First-principles data

Within RPA@PBEsol, TiNbMoRu (F-43m) (remark: doubtful: it includes the strain energy of another functional's geometry) is found to have a formation energy of -0.34 eV/atom.